DFT results

Compound	System	Functional	Remark	Result
orthorhombic Pca21 HfO2 in which Al takes 12.5% of the metal sites by filling one adjacent metal plane after another normal to the a axis and 3.12% of the O atoms are removed to balance the charge	tetragonal-phase-mediated homogeneous ferroelectric switching, Hf28Al4O62 supercell, zero external stress	r²SCAN	not checked against measurements; the tetragonal structure is distorted	polarisation switching barrier 49.7 meV per formula unit; energy difference between the reversed and initial states at fixed dopant positions 18.8 meV per formula unit; spontaneous polarization Ps (half the switched charge along c) 30.3 μC cm⁻²
wurtzite Al0.67Sc0.33N with B on 4.17% of the cation sites	stress-free, one quasi-random Al30Sc16B2N48 cell, uniform polarization reversal through the layered hexagonal structure	HSE06 on r²SCAN+rVV10 geometries	not checked against measurements	polarisation switching barrier 113.1 meV per formula unit
wurtzite-type AlN with zinc substituted on 8.33% and silicon on 8.33% of the cation sites	(0001) film biaxially strained by +2%, one Al40Zn4Si4N48 SQS, P reversal in 48 f.u., lowest path found, path unconstrained	HSE06 on r²SCAN+rVV10 geometries	not checked against measurements	polarisation switching barrier 78.9 meV per formula unit
polar orthorhombic (Pca21) Hf0.5Zr0.5O2 with Cd on 6.25% of the cation sites and compensating vacancies on 3.12% of the O sites	stress-free, one quasi-random Hf15Zr15Cd2O62 cell, uniform polarization reversal with oxygen crossing the cation planes, through Pbcm	r²SCAN	not checked against measurements	polarisation switching barrier 152.1 meV per formula unit; energy difference between the reversed and initial states at fixed dopant positions 1.5 meV per formula unit; spontaneous polarization Ps (half the switched charge along c) 63.9 μC cm⁻²
polar orthorhombic (Pca21) ZrO2 with Sc on 12.5% of the cation sites and compensating vacancies on 3.12% of the O sites	stress-free, one quasi-random Zr28Sc4O62 cell, uniform polarization reversal with oxygen crossing the cation planes, through Pbcm	r²SCAN	not checked against measurements; the polar phase is strongly distorted	polarisation switching barrier 173.3 meV per formula unit; energy difference between the reversed and initial states at fixed dopant positions 12.5 meV per formula unit; spontaneous polarization Ps (half the switched charge along c) 75.3 μC cm⁻²
polar orthorhombic HfO2 (space group Pca2_1) with 6.25% of the cations replaced by Al and 6.25% by Nb	zero stress, single Hf28Al2Nb2O64 SQS, homogeneous polarization switching via the tetragonal phase	HSE06 on r²SCAN+rVV10 geometries	not checked against measurements; the tetragonal structure is distorted	polarisation switching barrier 38.1 meV per formula unit
Pca2₁ ZrO2 with 3.12% Sr on cation sites, compensated by vacancies on 1.56% of O sites	(001) film biaxially strained by -3%, one Zr31SrO63 SQS, P reversal in 32 f.u., lowest path found, path unconstrained	r²SCAN	not checked against measurements; the path passes a structure below both polar states	polarisation switching barrier 21.6 meV per formula unit
Pca2₁ Hf0.5Zr0.5O2 with 6.25% La on cation sites, compensated by vacancies on 1.56% of O sites	(111) epitaxial film, biaxial strain of +1%, alloy modelled by one Hf15Zr15La2O63 SQS, spatially uniform switching by oxygen transit through the metal planes, via Pbcm	r²SCAN	not checked against measurements	polarisation switching barrier 151.5 meV per formula unit; energy difference between the reversed and initial states at fixed dopant positions 2.9 meV per formula unit; spontaneous polarization Ps (half the switched charge along c) 68.3 μC cm⁻²
HfO2 in the polar orthorhombic Pca2_1 structure with Ce replacing 6.25% of the cations, the dopants filling adjacent (001) cation planes of the polar phase in turn	unstressed, Hf30Ce2O64 simulation cell, polarization switching of 32 f.u. along the lowest unconstrained path identified	HSE06 on r²SCAN+rVV10 geometries	not checked against measurements	polarisation switching barrier 72.6 meV per formula unit
Pca2₁ HfO2 with 3.12% Ba on cation sites, compensated by vacancies on 1.56% of O sites	(111)-oriented film at 0% epitaxial strain, biaxial, one Hf31BaO63 special quasirandom structure, uniform switching in which polar layers become spacers and vice versa	HSE06 on r²SCAN+rVV10 geometries	not checked against measurements; may be too low, as this method's own top may lie elsewhere; another path to the same state is lower	polarisation switching barrier 59.9 meV per formula unit
polar orthorhombic HfO2 (space group Pca2_1) with 12.5% of the cations replaced by Al and 12.5% by Ta	zero stress, single Hf24Al4Ta4O64 SQS, homogeneous polarization switching via the tetragonal phase	r²SCAN+rVV10	not checked against measurements; the tetragonal structure is no minimum here, so the path may pass by others	polarisation switching barrier 36.3 meV per formula unit; energy difference between the reversed and initial states at fixed dopant positions -11.7 meV per formula unit; spontaneous polarization Ps (half the switched charge along c) 34.3 μC cm⁻²
yttrium- and silicon-doped Pca2_1 ZrO2 with the two dopants on 12.5% and 6.25% of the cation sites respectively and 3.12% of the O sites vacant for charge compensation	no applied stress, one quasirandom Zr26Y4Si2O62 supercell, lowest-energy route found for polarity inversion of 32 f.u., path unconstrained	HSE06 on r²SCAN+rVV10 geometries	not checked against measurements	polarisation switching barrier 84.2 meV per formula unit
wurtzite-type AlN with magnesium substituted on 4.17% and silicon on 4.17% of the cation sites	unstressed, one Al44Mg2Si2N48 SQS, uniform polarity inversion across the flat-layer hexagonal state	LDA	not checked against measurements	polarisation switching barrier 197.6 meV per formula unit; energy difference between the reversed and initial states at fixed dopant positions 0.9 meV per formula unit; spontaneous polarization Ps (half the switched charge along c) 136.1 μC cm⁻²
polar orthorhombic (Pca21) HfO2 with Mg on 3.12% of the cation sites and compensating vacancies on 1.56% of the O sites	(111) film at 0% biaxial strain, one quasi-random Hf31MgO63 cell, uniform polarization reversal through the tetragonal structure	r²SCAN	not checked against measurements; the tetragonal structure is distorted	polarisation switching barrier 66.1 meV per formula unit; energy difference between the reversed and initial states at fixed dopant positions 9.6 meV per formula unit; spontaneous polarization Ps (half the switched charge along c) 48.2 μC cm⁻²
wurtzite-type AlN	(0001) film biaxially strained by +1%, P reversal in 48 f.u., lowest path found, path unconstrained	r²SCAN+rVV10	not checked against measurements	polarisation switching barrier 91.8 meV per formula unit
aluminum- and cerium-doped Pca2_1 HfO2 with the two dopants on 12.5% and 6.25% of the cation sites respectively and 3.12% of the O sites vacant for charge compensation	fully relaxed, one Hf26Al4Ce2O62 SQS, uniform shift-across (SA) switching path through Pbcm, O passing through the cation planes	r²SCAN	not checked against measurements	polarisation switching barrier 191.2 meV per formula unit; energy difference between the reversed and initial states at fixed dopant positions 3.6 meV per formula unit; spontaneous polarization Ps (half the switched charge along c) 85.3 μC cm⁻²